SiO₂(101) (α-cristobalite, 4.9 single silanols/nm²), reaction O-H* + GeH4 → O-GeH3* + H2 (first ligand exchange), simulation box cross-sectional area: 1.63 nm2
functional: transition-state theory on r²SCAN+rVV10
remark: this method missed its lab check on barriers
decadic logarithm of the unimolecular rate constant (s⁻¹) for reaction of the adsorbed complex at 300 °C: -4.8
decadic logarithm of the unimolecular rate constant (s⁻¹) for reaction of the adsorbed complex at 400 °C: -2.4